Computed values

Sn₂CuSeS₃ (space group R3̄m), neutral Cu vacancy, 28-atom cell / HSE06 / N(E) within ~0.4 eV of E_F 0.262 states/eV per atom
SnRu₄La₄GeSi₂ (space group I4mm) / r2SCAN+SOC / atomic volume 22.7 Å3/atom
ordered Ga₀.₈Al₀.₂N (space group Imm2) / HSE06 / unit-cell parameter a 3.162 angstrom / lattice parameter b 15.81 angstrom / lattice parameter c 4.469 angstrom
Zn₂Ag₃La(101̄0) slab (space group P6₃/mmc), 7.9 Å film / r2SCAN / mean nearest-neighbour (NN) spacing 2.720 angstrom / extent of the slab's atomic coordinates along the surface normal 6.772 angstrom / shortest interatomic distance d_min 2.601 angstrom
HMgOF (space group Pmn2₁) / r2SCAN / computed bandgap energy 5.85 eV
Ni₆PdFe₂(001) slab (space group C2/m), 14.3 Å film / r2SCAN / N(E) within ~0.2 eV of E_F 0.937 states/eV per atom / spin polarization ratio near the Fermi energy -69.92 % / highest spin magnetic moment among all atomic sites 3.125 μ_B
ordered Hf₀.₆Ti₀.₄N(001) slab (space group I4/mmm), 11.0 Å film / r2SCAN / E_surf 1.32 J/m^2
In₄Ag(110) slab (space group I4/m), 9.8 Å film / optB88-vdW (remark: doubtful: it includes the strain energy of another functional's geometry) / E_surf 0.43 J/m^2
In₂CdZnAgNaS₆ (space group Pm) / PBEsol / longitudinal wave velocity of the polycrystalline aggregate 4.185 km/s / transverse sound velocity v_t of the polycrystalline aggregate 1.882 km/s / Debye temperature Θ_D from the average sound velocity 219.2 K
CuPtSc(100) slab (space group I4mm), 5.0 Å film / r2SCAN / E_surf 1.92 J/m^2
Al₃CuY₃Si₂(101̄0) slab (space group P6̄2m), 17.8 Å film / r2SCAN / E_surf 1.24 J/m^2
ZnLa₃O (space group Imma), neutral C interstitial, 30-atom cell / HSE06 (remark: doubtful: the cell, or its vacuum, may be too small for this result) / N(E) within ~0.4 eV of E_F 0.506 states/eV per atom